Computed values

Compound  Space group  System  Method  Remark  Result  experiment
monoclinic wolframite-type copper tungstate  P2/c, no. 13  +3% biaxial strain in the (010) plane, other dimensions held  vdW-DF-cx  not the ground state; doubtful: the run may have ended in a false, metastable or unconverged electronic or spin state  calculated band gap 0.00 eV  unstrained CuWO4 (P-1): band gap = 2.3 eV
thallium bismuth sulfide  R3m, no. 160  on the lattice of TlBiSe2  PBEsol  -  minimum optical phonon frequency ω_min at the Γ point (imaginary modes negative) 34.54 cm-1  -
Rb₂NaHgF₆  Fm-3m, no. 225  on the lattice of Rb2NaZnF6  HSE06  -  minimum optical phonon frequency ω_min at the Γ point (imaginary modes negative) -588.9 cm-1  -
BaNiAs  P-6m2, no. 187  -  PBEsol  -  minimum optical phonon frequency ω_min at the Γ point (imaginary modes negative) 95.87 cm-1  -
HfFe₅  F-43m, no. 216  at 7.5 GPa  HSE06  -  average volume per atom 13.3 Å³/atom  -
zinc-blende AlAs  F-43m  -  sX-LDA  -  calculated band gap 1.84 eV  band gap = 2.15 eV (zincblende, 300 K, indirect, excitonic gap, photoluminescence)
SnGe₃  P3m1, no. 156  -  LDA  -  DOS near EF (about ±0.2 eV) 0.099 states/eV per atom  -
AcZn₂PAs₃N  Cm, no. 8  -  HISS+SOC  -  calculated band gap 1.06 eV  -
AgBi₃O₆  P2/m, no. 10  -  HSE06  -  a-axis length 3.980 Å; lattice parameter b 5.651 Å; c-axis length 6.943 Å; D_calc 8.980 g cm⁻³; nearest-neighbor distance averaged over all atoms 2.125 Å; β (conventional cell) 100.3 °  -
NiPt₅Fe₂  I4/mmm, no. 139  -  HSE06  -  DOS near EF (about ±0.2 eV) 0.336 states/eV per atom; spin polarization near the Fermi level -36.41 %; maximum local spin moment 3.806 μ_B  -
Cu2ZnAl  Fm-3m  on the lattice of Ir2ZnAl  r2SCAN  -  nearest-neighbor distance averaged over all atoms 2.594 Å; ⟨d⟩ from the Cu site to its 8 NNs 2.594 Å  -
Ba₂Cu  P-3m1, no. 164  -  PBEsol  -  DOS near EF (about ±0.2 eV) 0.894 states/eV per atom; average band velocity magnitude at EF 3.878 10⁵ m/s; Drude ħω_p (rms average over x, y and z) 3.058 eV; in-plane Drude plasma frequency 3.080 eV; c-axis Drude plasma frequency 3.014 eV; direction-averaged ρλ 23.12 10⁻¹⁶ Ω m²  -